Calculated properties

a mean-field microkinetic model on r2SCAN+rVV10//rev-vdW-DF2 (worse than guessing on published processes) predicts that Ti(C6H6)2/SiH2I2 thermal ALD of TiSi2 on Si/Ti-terminated C54-TiSi2(131) (a < b < c axes) (doses: 10 Pa for 2 s then 100 Pa for 10 s, with 5 s purges) (remark: this model missed its lab check; the model has no sink for the precursor's carbon, so any that stays limits growth; saturation is unsure, as dense layers rebuild the surface; no growth of TiSi2, with solid SiC favoured; that may be false, as this functional puts deposition too far uphill) has a net growth per cycle (GPC) of Si at 400 °C of 0.00 atoms/nm² and a net growth per cycle (GPC) of Ti at 400 °C of 0.00 atoms/nm².